Simulation summary

crystal  case  method  remark  quadrupole coupling C_Q of ¹⁷O [MHz]
amorphous InGaZnO4 (cooled at 3 K/ps)  O atom (bonded to 2 Ga and 1 Zn; to 3 Ga without the defect; 2.70 Å from the defect) at an O vacancy (charge +2; the missing O was bonded to 1 In, 1 Ga and 2 Zn; nearest metals Zn at 2.1 Å, Zn at 2.3 Å, In at 2.5 Å, Zn at 3.0 Å and Ga at 3.1 Å)  LAK on r²SCAN geometries  such values missed their lab check; a learned potential made the glass; includes a lasting rearrangement of the glass  3.58